Calculated properties

freestanding polar orthorhombic (Pmn2_1) HfO2 (101) slab with 6 cation layers, indexed on a 3.4 × 5.1 × 3.8 Å cell, with 1 × (OH⁻ added on the positive face and H⁺ added on the negative face) per 26 Å² cell, faces named by its polarization as cut by r2SCAN+rVV10 (remark: not checked against measurements; the film left that phase as it relaxed, and what it became depends on the search) => mean bond distance from O to its 2 nearest-neighbor cations at the surface the polarization points away from 2.00 Å, average Bader charge of 2-fold cation-coordinated oxygen at the negatively polarized surface -1.25 e, mean bond distance from O to its 3 nearest-neighbor cations at the surface the polarization points away from 2.16 Å, average Bader charge of 3-fold cation-coordinated oxygen at the negatively polarized surface -1.36 e, mean bond distance from O to its 4 nearest-neighbor cations at the surface the polarization points away from 2.16 Å, average Bader charge of 4-fold cation-coordinated oxygen at the negatively polarized surface -1.29 e